First-principles data

- Be2Hg2STe3 (Pmm2), -3% biaxial strain in the (001) plane, other dimensions held: PET-OMAD-S+D3(BJ) (machine-learned potential) (remark: without LO-TO splitting) highest phonon wavenumber at q = 0 (without LO–TO splitting) 549 cm-1
- Pb3S2Se (Immm): DFT-LDA (remark: without LO-TO splitting) highest phonon wavenumber at q = 0 (without LO–TO splitting) 207 cm-1
- Heusler FeCo₂In: SevenNet-l3i5 (machine-learned potential) (remark: without LO-TO splitting) highest phonon wavenumber at q = 0 (without LO–TO splitting) 208 cm-1
- ZrPt₂S₂Se₄ (Cm): PET-OMAD-S+D3(BJ) (machine-learned potential) (remark: without LO-TO splitting) highest phonon wavenumber at q = 0 (without LO–TO splitting) 355 cm-1
- LaTlSSe (P6̄m2): r2SCAN meta-GGA (remark: without LO-TO splitting) highest phonon wavenumber at q = 0 (without LO–TO splitting) 250 cm-1
- SrPbTi₂SnO₈ (Cm), constrained to the SrCaTi₂SnO₈ lattice: MACE-MPA-0 (machine-learned potential) (remark: without LO-TO splitting) highest phonon wavenumber at q = 0 (without LO–TO splitting) 645 cm-1
- ordered Cd₀.₆Zn₀.₄Se₀.₆S₀.₂Te₀.₂ (Cm): r2SCAN meta-GGA (remark: without LO-TO splitting) highest phonon wavenumber at q = 0 (without LO–TO splitting) 298 cm-1
- ZrNbAl₄ (F4̄3m): r2SCAN meta-GGA (remark: without LO-TO splitting) highest phonon wavenumber at q = 0 (without LO–TO splitting) 524 cm-1